First-principles data

Q: What does RPBE on rescaled PBEsol geometries give for the (223) facet of CoSi2 (cobalt disilicide) (fluorite structure, unreconstructed, terrace ending in a whole Si-Co-Si layer, vicinal to (111), second lowest-energy edge termination in PBEsol at midway chemical potentials, whose least coordinated atom is Si with 5 neighbours, stoichiometric) (remark: not checked against measurements)?
A: The work function φ is 4.80 eV.

Task: estimate the r2SCAN result for Si at an Al site of the [1-10] Σ9 (221) symmetric tilt grain boundary in NiAl with the CsCl structure (most stable site, one solute atom per 0.74 nm²).
Answer: nearest Ni neighbor distance of the Si solute 2.26 Å, nearest Al neighbor distance of the Si solute 2.60 Å, Bader charge on the Si solute atom -0.09 e and Voronoi polyhedral volume of the Si solute atom 12.2 Å^3

Q: What does HISS + one-dimensional multiphonon theory with HSE06 coupling give for Ru replacing Ga in GaAs (gallium arsenide) (net spin 1 μB at charge 0 and 2 μB at charge -1) (remark: the spin is unsure; from an extrapolated curve; depends on where the coupling is taken; such values missed their lab check badly, and real capture can be far faster)?
A: The electron capture cross section by direct multiphonon emission at 300 K for the defect in charge state 0 is 2e-22 cm².

Task: estimate the LAK on r2SCAN geometries result for a Zn atom (neighbours O at 1.93, 1.94, 2.03 and 2.19 Å; nearest metal Ga at 2.87 Å; 2.46 Å from the defect) at an O vacancy (charge +1; the missing O was bonded to 1 In and 3 Zn; nearest metals In at 1.8 Å, Zn at 2.2 Å, Zn at 2.4 Å, Zn at 2.5 Å and Ga at 3.5 Å) in amorphous InGaZnO4 generated with a cooling rate of 270 K/ps (remark: not checked against measurements; a learned potential made the glass; it may ionize in a larger cell; the isotropic part lacks core polarization; this form is never the stable one in HSE06).
Answer: ⁶⁷Zn Fermi contact coupling constant 16.1 MHz, principal value of A(⁶⁷Zn) with the smallest magnitude 12.3 MHz, ⁶⁷Zn hyperfine principal value (intermediate in magnitude) 14.1 MHz and principal value of A(⁶⁷Zn) with the largest magnitude 21.9 MHz

Task: estimate the PBEsol on r2SCAN+rVV10 geometries result for a vacuum-separated ZrO2 (100) slab containing 6 cation planes and constructed from the antipolar orthorhombic structure (space group Pbca) (indexed on a 10.1 × 5.3 × 5.1 Å cell, with 1 HF taken up on each face per 27 Å² cell) (remark: not checked against measurements).
Answer: surface energy (mean of both faces, relative to the crystal and free HF at 0 K) 0.44 J m⁻², total energy referenced to the bulk monoclinic (P21/c) crystal and isolated HF molecules at T = 0 K 164.0 meV per cation, relative energy of the parent bulk polymorph, referenced to bulk monoclinic P21/c 41.0 meV per cation and mean HF uptake energy per molecule, relative to the adsorbate-free film (negative if downhill) -2.145 eV

Q: What does HSE06-D3(BJ)//r2SCAN+rVV10 give for bis(ethylbenzene)molybdenum adsorbed on a full inhibitor layer of trimethoxy(propyl)silane (bound by Si(nPr)(OMe)3 + H* → SiC5H13O2* + CH4O; 2.8 per nm²), less one molecule per cell, on a-SiO2 (4.1 OH/nm²) (1.45 nm² cell) (remark: not checked against measurements; one patch of a glass that a learned potential made; the slab has a lower form)?
A: The non-dissociative adsorption energy (negative if bound) is -0.93 eV.

Task: estimate the DD-r2SCAN result for a vacant Al site in alpha-alumina in R-3c, No. 167 (in its lowest form at each charge) (remark: not checked against measurements).
Answer: (-3/-2) charge transition level above the VBM 2.98 eV, dε(-2/-3)/dP, referenced to the VBM 7 meV/GPa and pressure coefficient of EC − ε(-2/-3) 43 meV/GPa

Q: What does r2SCAN ΔSCF give for a Zn atom (neighbours O at 1.86, 1.90 and 1.96 Å; nearest metal Zn at 2.72 Å; 2.11 Å from the defect) at an O vacancy (charge +2; the missing O was bonded to 2 In and 2 Zn; nearest metals Zn at 2.1 Å, In at 2.1 Å, In at 2.5 Å, Zn at 2.7 Å and Zn at 3.3 Å) in amorphous In-Ga-Zn oxide (In:Ga:Zn = 1:1:2) (remark: not checked against measurements; a learned potential made the glass; without the cell's charged background, about 0.2 eV higher per unit of positive charge)?
A: The core-electron binding energy shift ΔCEBE of Zn 2p from the Zn mean in the defect-free film is 0.95 eV.

Q: What does RPBE ΔSCF on r2SCAN+rVV10 geometries give for a Cl atom (bonded to Mo, and to Ir of the surface; Cl-Mo 2.57 Å, Cl-surface Ir 2.39 Å; one of 2 alike) of intact adsorbed MoCl5 on bare Ir(111) (coverage 0.98 per nm²) (remark: its lab check passed, but had no case like this; may be in another magnetic state)?
A: The binding energy Eb of the chlorine 2p3/2 level with respect to the Fermi energy after calibration to one experimental line is 197.97 eV.

Task: estimate the PBEsol result for wurtzite GaN with As on 2.08% of the anion sites (stress-free, Ga48N47As cell, single domain) (remark: not checked against measurements).
Answer: piezoelectric coefficient e33 0.71 C/m2, piezoelectric coefficient e31 -0.40 C/m2, piezoelectric coefficient e15 -0.28 C/m2 and e31,f -0.57 C/m2

Q: What does PBEsol + defect scattering theory give for off-center substitutional Cl at the Al site in Al3Ir in P63/mmc, No. 194 (the 4f Al site) (remark: not checked against measurements; the lattice has imaginary phonons in one or more functionals; a host atom left its site as it relaxed; may depend on the cell's size)?
A: The orientationally averaged specific residual resistivity (dilute limit) is 74.4 μΩ cm per at.%.

Task: estimate the r2SCAN+rVV10 result for a 3-atom W cluster on monolayer 1T-HfS2 (unreacted with the surface) (remark: this method missed its lab check; rests on an intact structure that is metastable against reacting with the surface).
Answer: energy of the heaped or upright form less the flat-lying form -0.39 eV

Q: What does HSE06//r2SCAN+rVV10 give for the clean p(2×2)-reconstructed Ge(100) surface with asymmetric (buckled) dimers after uptake of 6.3 O atoms/nm² (1.28 nm² cell) (remark: a rebuilt layer, which a real surface needn't reach; r2SCAN+rVV10 missed its lab check on level shifts)?
A: The valence band edge of the slab, referenced to the vacuum level is -5.65 eV and the E_LUMO − E_vac of the slab is -4.97 eV.

Task: estimate the r2SCAN+rVV10 result for SiH3(NMe2) adsorbed on fluorinated monoclinic HfO2(001), with 7.6 bridging F per nm² (coverage 0.95 per nm², intact) (remark: one of several forms of this termination; the surface is metastable, as it has a lower form; at best metastable, as a reacted form is lower in r2SCAN+rVV10).
Answer: closest bonding distance of adsorbate N to surface Hf 2.41 Å, largest Si-N bond length change upon adsorption 0.103 Å, largest C-N bond length change upon adsorption 0.041 Å and largest Si-H bond length change upon adsorption -0.012 Å

Q: What does HSE06 give for V_O with added N near the a-HfO2/a-InGaZn4O7 interface (0.9 Å into the amorphous InGaZn4O7 from interface 2) (remark: one site in one model)?
A: The net magnetic moment (spin only) in charge state +4 is 1 Bohr magnetons, the shortest bond length of the N atom, to O, charge state +4 is 1.32 Å, the intrinsic atomic orbital charge, N atom, q = +4 is 0.08 e and the Hirshfeld spin on the main spin-bearing atom, N, q = +4 is 0.52 Bohr magnetons.

Task: estimate the PBEsol (partly with r2SCAN force constants) + T-matrix and Boltzmann transport result for Mo at an interstitial site in AlN (aluminum nitride) (neutral, averaged over directions) (remark: the same calculation in r2SCAN missed its lab check; from a small supercell, whose images affect the defect strongly).
Answer: critical defect concentration for a 10% drop in κL at 300 K 4.1e+18 per cm³ and critical defect concentration for a 50% drop in κL at 300 K 4.7e+19 per cm³